[HSE06] RhO2 (Pa-3): calculated band gap = 0.00 eV
[r2SCAN] Hf₂RhAu (C2/m): calculated band gap = 0.00 eV
[HSE06] Ca₃Si₅ (Fdd2): calculated band gap = 0.00 eV
[HSE06] potassium hexachlorotungstate(V) (C2/c): calculated band gap = 1.38 eV
[HSE06] Na2ScF5 (Cmcm): calculated band gap = 8.78 eV
[HSE06] InNb₃Te₃ (P2₁/m): calculated band gap = 0.00 eV
[r²SCAN+rVV10] SrSn₂Se₄ (I222): calculated band gap = 1.11 eV
[HSE06] IrTe₈I₅ (P1̄): calculated band gap = 1.36 eV
[r²SCAN+rVV10] C9H25NOPbSi2 (P-1): calculated band gap = 3.61 eV
[HSE06] BaNbSbO₆ (P3̄1c): calculated band gap = 4.21 eV
[HSE06] AgBi₂IrO₈ (Cmmm): calculated band gap = 0.00 eV
[HSE06] RbV₅Se₈ (C2/m): calculated band gap = 0.00 eV